{"formula": "CoAg3C6N6", "sg": "P-31m", "xc": "DFT-r2SCAN", "formation energy [eV/atom]": 0.31}